amorphous SiO2 with 4.1×10¹⁴ OH/cm², Si2Cl6 adsorbed, 1.45 nm² slab cell, gas phase at 10 Pa
functional: transition-state theory on optB88-vdW//r²SCAN+rVV10
remark: not checked against measurements; one patch of a glass that a learned potential made; the slab has a lower form
log10 of the fractional coverage of physisorbed or chemisorbed intact molecules in equilibrium with the gas at 250 °C, not counting reactions: -4.1

gas-phase ion-pair formation e⁻ + Ge(vinyl)2 → Ge(vinyl)⁺ + C2H3⁻ + e⁻
functional: r²SCAN-D4//ωB97X-D3(BJ)
remark: not checked against measurements
minimum energy thermochemically required for the reaction at 0 K: 9.50 eV

O-covered Ir(111) (0.25 ML, fcc sites, 2×2), C atom (in CF; bonded to F, and to O and Ir of the surface) of reacted CF2 (split into CF (on Ir and O) and F (on Ir)), adsorption density 0.98 nm⁻²
functional: PBEsol ΔSCF on r²SCAN+rVV10 geometries
remark: its lab check passed, but had no case like this; other products may be lower
carbon 1s electron binding energy below the Fermi level after calibration against a single experimental peak: 287.23 eV

amorphous InGaZnO4 with a low mass density of 4.75 g cm⁻³, O atom (bonded to 2 In and 1 Ga; 2.96 Å from the defect) at an O vacancy (charge +2; the missing O was bonded to 2 In and 1 Zn; nearest metals In at 2.5 Å, Zn at 2.6 Å, In at 2.7 Å, Ga at 3.3 Å and Ga at 3.6 Å)
functional: HSE06 on r²SCAN geometries
remark: such values missed their lab check; a learned potential made the glass; the structure isn't a minimum in HSE06; includes a lasting rearrangement of the glass
NQCC C_Q for ¹⁷O: 5.30 MHz

substitutional chlorine impurity (Cl_O) in amorphous In-Ga-Zn-O of composition In:Ga:Zn = 5:1:3, charge -1, as a chloride ion, with two electrons trapped near it, with Cl bonded to In at 2.45 Å, Zn at 2.52 Å, In at 2.77 Å
functional: r²SCAN
remark: a learned potential made the glass; in a larger cell the conduction band may take its electrons
highest harmonic wavenumber of the defect with the host atoms frozen: 287 cm⁻¹
net charge on that Cl (Bader partitioning): -0.64 e

initially bare Cu(110), after adsorbing 2.8 Cl per nm², removal of one surface atom as Cu(g), 0.72 nm² cell
functional: r²SCAN+rVV10
remark: not checked against measurements; an upper bound
energy of removal at the most favourable site found, using surface ligands where any are needed: 4.51 eV

free-standing (100) film of 6 cation layers cut from body-centred tetragonal (P42/mnm) ZnO, orientation given in the axes of a 5.5 × 5.5 × 3.3 Å cell, both faces clean
functional: PBEsol on r²SCAN+rVV10 geometries
remark: not checked against measurements
specific surface energy (mean of both faces): 0.67 J m⁻²
formation energy E_f with respect to bulk wurtzite (P63mc): 187.2 meV per cation
energy of the crystal that it was cut from relative to the bulk wurtzite (P63mc) phase: 61.9 meV per cation
absolute vacuum-level difference between the two surfaces: 0.01 eV

elemental silicon, Mn_Si, charge q = 0, 2S = 3
functional: r²SCAN
remark: rough, as its electronic state depends on the k-points
Mn displacement from the ideal lattice site: 0.07 Å

cluster of 3 Bi atoms on graphene, unreacted adsorbed state
functional: r²SCAN+rVV10
remark: this method missed its lab check
energy of the heaped or upright form less the flat-lying form: 0.13 eV

third transition state in the aqueous cleavage of the Si-N bond of Si(NHSiH3)2(OH)-NHSiH3 (a cluster model of silicon nitride) by HF with HCl, 3 further explicit waters, etchant at 1 mol/L, its parts already together, associative path; at this point: Si-N breaks
functional: ωB97M-V/SMD//B3LYP-D4
Si–N(leaving group) Wiberg bond index: 0.16
intrinsic atomic orbital partial charge on the central silicon atom: 1.87 e
charge of the departing N atom in the intrinsic atomic orbital basis: -0.99 e

amorphous phase of In-Ga-Zn-O with 1:3:6 cation stoichiometry, Ga atom (bonded to 4 O; 3.99 Å from the defect) at interstitial H (charge +1; as a hydroxyl; nearest metals Zn at 2.4 Å, Ga at 2.4 Å, Ga at 2.5 Å, Ga at 2.5 Å and Zn at 2.6 Å)
functional: HSE06 on r²SCAN geometries
remark: such values missed their lab check; a learned potential made the glass; includes a lasting rearrangement of the glass
⁷¹Ga C_Q: 16.6 MHz

gaseous GeCl2(py), name: dichloro(pyridine)germanium
functional: ωB97X-D3(BJ)
net atomic charge of germanium in the Hirshfeld scheme: 0.21 e
Hirshfeld charge per Cl atom: -0.27 e
Hirshfeld charge on the pyridine ligand: 0.32 e

H3PO4 + SiF2(OH)(OSiF3) → SiF3(OP(O)(OH)2) + SiF2(OH)2 in water, purely implicit solvation in pure water, undissociated molecules at 1 M
functional: PBE0-D3(BJ)/SMD//B3LYP-D4
remark: checked against only a few measurements
free-energy change ΔG from reactants to products at 25 °C: 13.6 kJ mol⁻¹

gas-phase reaction Co(EtCp)2 + H2 → Co(EtCp)H + EtCpH
functional: transition-state theory on ωB97M-V//PBE0-D3(BJ)
remark: not checked against measurements; a ground state's spin is unsure; the products need a change of spin; oxidative addition wasn't searched
log10 of the pseudo-first-order rate constant in s⁻¹ at 100 Pa of co-reactant and 200 °C: -13.0
log10 of the pseudo-first-order rate constant in s⁻¹ at 100 Pa of co-reactant and 300 °C: -10.1
log10 of the pseudo-first-order rate constant in s⁻¹ at 100 Pa of co-reactant and 400 °C: -8.0

bare W(110), reaction MeSO3H → O3SMe* + H* (by O-H scission; MeSO3H = methanesulfonic acid), 1.13 nm² cell, gas at 10 Pa
functional: transition-state theory on r²SCAN+rVV10
remark: this method missed its lab check on sticking probabilities; a lower, reacted state exists; an upper limit; no saddle was found
log10 of the net rate per site in s⁻¹ at 150 °C, ignoring competing reactions: 4.4
log10 of the net rate per site in s⁻¹ at 250 °C, ignoring competing reactions: 4.4
log10 of the net rate per site in s⁻¹ at 350 °C, ignoring competing reactions: 4.3
log10 of the net rate per site in s⁻¹ at 450 °C, ignoring competing reactions: 4.3

dissociation of I from adsorbed SiI3OC(CH3)(CHC(CH3)(O)), leaving SiI2OC(CH3)(CHC(CH3)(O))* with I* also adsorbed, on the Si-terminated (111) facet of NiSi2
functional: RPBE//rev-vdW-DF2
remark: a lower, chelated state may have been missed
activation energy from the adsorbed reactant: 0.66 eV

gas-phase reaction TiCl3(NEtMe) → TiCl3(NHMe) + C2H4
functional: ωB97M-V//PBE0-D3(BJ)
remark: not checked against measurements
enthalpy of activation, ΔH‡, at T = 298 K for one step: 298.4 kJ mol⁻¹
single-step Gibbs free energy barrier at 298 K and 1 bar: 296 kJ mol⁻¹
single-step Gibbs free energy barrier at 500 K and 1 bar: 295 kJ mol⁻¹
single-step Gibbs free energy barrier at 700 K and 1 bar: 293 kJ mol⁻¹

CaF2-type cobalt disilicide, Pt_Co
functional: r²SCAN
remark: not checked against measurements
principal value of the isotropic elastic dipole tensor, P (positive = expansive): 11.2 eV

cyclo[C(CHCH3)CHCHCHCH]_ads → cyclo[C(CCH3)CHCHCHCH]_ads + H_ads at the Al/Ni-terminated NiAl(110) surface
functional: RPBE//rev-vdW-DF2
remark: not checked against measurements
reaction energy at infinite separation of the adsorbed species: 0.56 eV

uncharged aqueous species [VOF2(H2O)3], spin-1/2, in a distorted octahedral environment
functional: B3LYP-D4/C-PCM with no outer waters
r(O–H) for the most positive H: 0.972 Å
E_ZPE: 211.2 kJ mol⁻¹
coordination number of vanadium: 6

gas-phase oxidative addition Ir(C2H4)(acac) + H2O → IrH(C2H4)(acac)(OH), acac: acetylacetonate
functional: ωB97M-V//ωB97X-D3(BJ)
remark: this method missed its lab check on transition metals' reaction enthalpies
ΔH_r(T = 298 K): -112.5 kJ mol⁻¹
reaction free energy ΔG at 100 °C and 1 bar: -54.5 kJ mol⁻¹
reaction free energy ΔG at 200 °C and 1 bar: -38.9 kJ mol⁻¹
reaction free energy ΔG at 300 °C and 1 bar: -23.4 kJ mol⁻¹
reaction free energy ΔG at 400 °C and 1 bar: -8.1 kJ mol⁻¹

amorphous HfO2 with 6.7×10¹⁴ OH/cm², reaction O-H* + HfCpCl3 → O-HfCl3* + CpH (HfCpCl3 = trichloro(cyclopentadienyl)hafnium) at a full inhibitor layer of (dimethylamino)trimethylsilane (bound by SiMe3(NMe2) + H* → SiC3H9* + C2H7N; 2.5 per nm²), 1.19 nm² slab cell, gas phase at 10 Pa
functional: transition-state theory on r²SCAN+rVV10
remark: not checked against measurements; one patch of a glass that a learned potential made; with estimated vibrations
log10 of the net rate per site in s⁻¹ at 150 °C, ignoring competing reactions: -12.4
log10 of the net rate per site in s⁻¹ at 250 °C, ignoring competing reactions: -10.4
log10 of the net rate per site in s⁻¹ at 350 °C, ignoring competing reactions: -9.0

aluminium antimonide (space group F-43m, No. 216), substitutional Zn on the Al site at the (111) intrinsic stacking fault, -1 charge state, referenced to the corresponding bulk site on the energetically favored side of the polar fault
functional: r²SCAN (VASP)
remark: not checked against measurements; uncertain by about 0.005 eV from the potential step across the fault
site energy at 0.5 Å from the fault center toward the cation face (hexagonal stacking): 0.018 eV
site energy E_site in hexagonal (ABA) stacking at a distance of 3.1 Å from the central plane of the fault in the anion-face direction: 0.006 eV
site energy at 4.0 Å from the fault center toward the cation face (cubic stacking): 0.016 eV
site energy at 11.2 Å from the fault center toward the cation face (cubic stacking): 0.006 eV

Chevrel-phase Mo6S8Sn, r2SCAN-relaxed structure
functional: HSE06 + Boltzmann transport with a constant relaxation time
remark: the same calculation in r2SCAN missed its lab check on Hall coefficients for a constant mean free path; the mean Hall coefficient's sign depends on the scattering that is assumed
ordinary Hall coefficient R_0 at 295 K in a weak field parallel to a (negative for electron-like carriers): -0.857 ×10⁻¹⁰ m³/C
initial slope dρ_H/dB of the ordinary Hall resistivity at 295 K for B ∥ c (negative if electron-like): -1.63 ×10⁻¹⁰ m³/C
direction-averaged ordinary low-field Hall coefficient R_H at 295 K (negative for electrons): -1.11 ×10⁻¹⁰ m³/C

H-for-S substitution in a freestanding 1T-phase PtS2 monolayer
functional: rev-vdW-DF2
remark: a lower bound, as the guest's own compounds aren't counted; not checked against measurements
energy of formation when neutral, platinum-rich, taking hydrogen from H2 gas: 1.43 eV
energy of formation when neutral, sulfur-rich, taking hydrogen from H2 gas: 1.92 eV

Cu2Sb (space group P4/nmm)
functional: LAK
remark: not checked against measurements
ballistic conductance per unit area across the (001) plane: 0.544 ×10¹⁵ S/m²
ballistic conductance per unit area across the (100) plane: 0.690 ×10¹⁵ S/m²
ballistic conductance per unit area across the (110) plane: 0.678 ×10¹⁵ S/m²
ballistic conductance per unit area across the (101) plane: 0.642 ×10¹⁵ S/m²
ballistic conductance per unit area across the (111) plane: 0.648 ×10¹⁵ S/m²
ballistic conductance per area, mean over all planes: 0.636 ×10¹⁵ S/m²

a shorted capacitor of wurtzite AlN (0001) between Al(110) electrodes, 8 cation planes thick, fcc Al strained to fit the film, abrupt single-domain model
functional: LDA on r²SCAN+rVV10 geometries
remark: the same calculation in r2SCAN+rVV10 missed its lab check; includes any change in the interface's bonding
Φ_n(P away from electrode) − Φ_n(P toward electrode): -0.04 eV

gas-phase reaction SiCl2I2 → SiCl2 + I2
functional: PBE0-D3(BJ)
remark: the same calculation in ωB97M-V missed its lab check on main-group barriers
ΔH‡ at 298 K for one step: 300.5 kJ mol⁻¹
ΔS‡ at 298 K and 1 bar for one step: 20 J/(mol K)

gas-phase EI fragmentation pathway Rh(PF3)2 + e⁻ → [Rh(PF3)]⁺ + PF3 + 2e⁻
functional: PBE0-D3(BJ)//ωB97X-D3(BJ)
remark: not checked against measurements
minimum energy thermochemically required for the reaction at 0 K: 9.30 eV

free-standing (001) slab of monoclinic (P21/c) Hf0.5Zr0.5O2 with 6 cation layers, alternately stacked hafnium and zirconium planes, uncoated
functional: one-shot HSE06 on r²SCAN+rVV10 orbitals and geometries
remark: this method missed its lab check; the k-mesh can miss a band edge
depth of the bulk valence band maximum below the higher of the two surface vacuum levels: 8.46 eV
E_vac − E_VBM(bulk) on the side with the lower vacuum level: 8.36 eV

Hf(NMe2)4 adsorbed on Si0.5Ge0.5(100)-(2×1), with one H on each dimer atom, coverage 0.82 per nm², intact
functional: RPBE-D3//r²SCAN+rVV10
remark: not checked against measurements; one random arrangement of the alloy
E_ads (negative for stable adsorption): -0.64 eV

Ru (space group P63/mmc), Al on Ru's site at the coherent twin boundary on (10-12)
functional: PBEsol on r²SCAN geometries
remark: not checked against measurements; the reference site may not be converged
segregation energy at the smaller site in the fault plane (negative = bound): -0.534 eV